DFT results

| compound | system | theory | remark | O-Al bond length (min) [angstrom] | distance from O to its farthest bonded Al neighbor [angstrom] | r(O_surf–Sb_ads) [angstrom] | H···A distance as acceptor A in O–H···A [angstrom] |
|---|---|---|---|---|---|---|---|
| hydroxyl-covered (0001) face of alpha-Al2O3 bearing 15.3 bridged OH groups per square nanometre | surface O atom (bonded to 2 Al, and to Sb of the adsorbate; accepting an H bond from O; 0.1 Å above the adsorbate-free surface's top heavy atom) beside the adsorbed product of the step O-H* + Sb(NMe2)3 → O-Sb(NMe2)2* + HNMe2, at a coverage of 0.73/nm² | r2SCAN+rVV10 | the product may have lower forms | 1.83 | 1.96 | 1.95 | 2.19 |